The (N$_{\mathrm{i}}$ + B$_{\mathrm{Al}}$) complex in AlN (aluminium nitride) (charge +1, spin 1, about Cs symmetry, nucleus: N with 1 B at 1.61 Å and 3 Al at 1.90 to 1.96 Å, 2.45 Å from the atom with the most spin, mean of 2 alike) was studied in DD-PBE0 on HSE06 geometries (remark: the ground state is unsure), where its isotropic hyperfine parameter A$_{iso}$ of ¹⁴N equals 4.78 MHz, its ¹⁴N anisotropic hyperfine constant b (A∥ = a + 2b) equals 1.23 MHz, its ¹⁴N NQCC equals 1.41 MHz and its Voronoi spin population of the atom equals 0.041 electrons.
Mn on Ga's site next to a vacancy of Ga in wurtzite GaN in P63mc (charge 0, spin 5/2, about Cs symmetry, nucleus: N with 1 Mn at 1.72 Å and 2 Ga at 1.95 Å, 1.72 Å from the atom with the most spin) was studied in DD-PBE0 on HSE06 geometries (remark: may be spin-contaminated), where its isotropic hyperfine parameter A$_{iso}$ of ¹⁴N equals -4.15 MHz, its ¹⁴N anisotropic hyperfine constant b (A∥ = a + 2b) equals -1.74 MHz, its ¹⁴N NQCC equals -1.07 MHz and its Voronoi spin population of the atom equals -0.249 electrons.
Within PBEsol on HSE06 geometries, the (V$_{\mathrm{B}}$ + N$_{\mathrm{B}}$) complex in h-boron nitride in P6$_3$/mmc (at the measured lattice, charge -2, spin 1/2, about C1 symmetry, nucleus: N with 3 N at 1.29 to 1.42 Å, part of the defect and with the most spin) is found to have an isotropic hyperfine parameter A$_{iso}$ of ¹⁴N of 16.9 MHz, a ¹⁴N anisotropic hyperfine constant b (A∥ = a + 2b) of 22.6 MHz, a ¹⁴N NQCC of -5.69 MHz and a Voronoi spin population of the atom of 0.334 electrons.
Within r2SCAN on HSE06 geometries, the (Sc$_{\mathrm{Hf}}$ + N$_{\mathrm{O}}$) complex in monoclinic hafnium(IV) oxide (charge +1, spin 1/2, on the O site with 3 Hf at a mean 2.08 Å, about C1 symmetry, nucleus: N with 1 O at 1.39 Å, 1 Sc at 2.13 Å and 1 Hf at 2.22 Å, part of the defect and with the most spin) (remark: in a test radical the isotropic part was over 25% off the all-electron value) is found to have an isotropic hyperfine parameter A$_{iso}$ of ¹⁴N of 58.6 MHz and a ¹⁴N anisotropic hyperfine constant b (A∥ = a + 2b) of 40.7 MHz.
The (Si$_{\mathrm{Al}}$ + N$_{\mathrm{O}}$) complex in corundum (aluminum(III) oxide) (charge -1, spin 1/2, about C1 symmetry, nucleus: N with 1 Si at 1.68 Å and 3 Al at 1.85 to 1.96 Å, part of the defect, 1.68 Å from the atom with the most spin) was studied in DD-PBE0 on HSE06 geometries (remark: this charge is never the stable one), where its isotropic hyperfine parameter A$_{iso}$ of ¹⁴N equals 20.0 MHz, its ¹⁴N anisotropic hyperfine constant b (A∥ = a + 2b) equals 2.42 MHz, its ¹⁴N NQCC equals 1.03 MHz and its Voronoi spin population of the atom equals 0.042 electrons.
Rh$_{\mathrm{Si}}$ in beta-trisilicon tetranitride (charge 0, spin 1/2, about Cs symmetry, nucleus: N with 3 Si at 1.72 Å, 4.41 Å from the atom with the most spin) was studied in DD-PBE0 on HSE06 geometries, where its isotropic hyperfine parameter A$_{iso}$ of ¹⁴N equals 3.99 MHz, its ¹⁴N anisotropic hyperfine constant b (A∥ = a + 2b) equals 0.96 MHz, its ¹⁴N NQCC equals -2.20 MHz and its Voronoi spin population of the atom equals 0.017 electrons.